{"formula": "rearranged m-ZrO₂(001) slab with HF adsorbed on the bare surface at an areal density of 16.8 nm⁻²", "case": "1.07 nm² supercell", "xc": "r2SCAN+rVV10", "remark": "a rebuilt layer, which a real surface needn't reach; from a provisional projection", "mean ICOHP of the intact back bonds to O before the modification (surface Zr bonded to 3 F of the added atoms) [eV]": -4.19, "mean ICOHP of the intact back bonds to O after the modification (surface Zr bonded to 3 F of the added atoms) [eV]": -4.14}
{"formula": "fluorinated anatase TiO₂(001) with 4.7 terminal F per nm², after adsorption of 1.6 HF per nm²", "case": "1.28 nm² supercell", "xc": "r2SCAN+rVV10", "remark": "a rebuilt layer, which a real surface needn't reach; from a provisional projection", "mean ICOHP of the intact back bonds to O before the modification (surface Ti bonded to 1 F of the added atoms) [eV]": -4.51, "mean ICOHP of the intact back bonds to O after the modification (surface Ti bonded to 1 F of the added atoms) [eV]": -4.31}